Simulation summary

At the r2SCAN level, stannite Cu₂ZnSiSe₄ shows a Cu phonon band center of 123 cm⁻¹, a Zn phonon band center of 136 cm⁻¹, a Si phonon band center of 345 cm⁻¹ and a Se phonon band center of 164 cm⁻¹. According to r2SCAN, ScPtP [Pnma] has a ⟨ω_ph⟩ of 202 cm⁻¹, a Debye temperature θ_D from the average phonon frequency of 388 K, a largest gap in the phonon spectrum of 17 cm⁻¹, a zero-point energy (ZPE) of 37.6 meV atom⁻¹ and a specific heat at constant volume at 298 K of 0.251 kJ/(kg K).